## TiGeSi2N4O2 (space group P1, #1)
DFT-LDA results
remark: doubtful: it includes the strain energy of another functional's geometry
mixing enthalpy with respect to P21 GeSiN2O and P21 TiSiN2O: 15.83 meV per atom